AgP<sub>2</sub>SbSe<sub>6</sub> in C2, no. 5 by r2SCAN+D3(BJ) → a-axis lattice constant 6.564 Å, cell parameter along the b axis 11.50 Å, unit-cell parameter c 7.111 Å, ρ 4.962 g/cm3, mean NN distance 2.318 Å, conventional unit-cell parameter β 107.4 degrees
ZnGeCSe in I2<sub>1</sub>2<sub>1</sub>2<sub>1</sub>, no. 24 by GGA-PBEsol → a-axis lattice constant 4.922 Å, cell parameter along the b axis 5.104 Å, unit-cell parameter c 10.61 Å
Y2TaNbO8 in C2, Al substituting for Y (site 1 of 2), 1 in 4 by GGA-PBE → a-axis lattice constant 6.832 Å, cell parameter along the b axis 11.20 Å, unit-cell parameter c 5.019 Å, average distance from the dopant site to its 8 nearest neighbors 2.456 Å, atomic volume change ΔΩ/Ω<sub>0</sub> -1.281 %
CaGaGe in P63/mmc, Si substituting for Ge, 1 in 12 by GGA-PBEsol → a-axis lattice constant 4.216 Å, unit-cell parameter c 16.85 Å, average distance from the dopant site to its 3 nearest neighbors 2.499 Å, atomic volume change ΔΩ/Ω<sub>0</sub> -0.332 %